DFT results

TaCl$_5$ adsorbed on hydroxylated hexagonal La$_2$O$_3$(0001) with 10.0 OH per nm², adsorbed as the whole molecule, 0.83 per square nanometre | r2SCAN+rVV10 (remark: one of several forms of this termination; the surface is metastable, as it has a lower form; a bond of the surface opens) | shortest bond from adsorbate Cl to surface La: 3.07 Å | shortest bond from adsorbate Ta to surface O: 1.83 Å | shortest hydrogen bond (O-H···Cl, from the surface's H to the acceptor): 2.17 Å | largest change in Ta-Cl bond length on adsorption: 0.260 Å